compound	system	theory	⁶⁹Ga nuclear quadrupole coupling eQV_zz/h [MHz]	asymmetry parameter of the electric-field-gradient (EFG) tensor	atomic spin population (Voronoi partitioning) [electrons]	PAW-sphere p spin population of the atom [electrons]
α-GaN	Au$_\text{i}$, charge +2, spin 1/2, about Cs symmetry, nucleus: Ga with 4 N at 1.94 to 1.96 Å, 3.24 Å from the atom with the most spin	HSE06	2.83	0.48	-0.001	-0.001